* interstitial H in the SiO2/Si(111) interface region, 9.0 Å on the Si side of interface 2, coordinated by 2 Si at charge +1 and by 1 Si at charge -1: HSE06 hybrid DFT (remark: one site in one model) length of the H atom's shortest bond, to Si (charge state +1) 1.592 Å, intrinsic atomic orbital (IAO) charge of the H atom (charge state +1) -0.14 e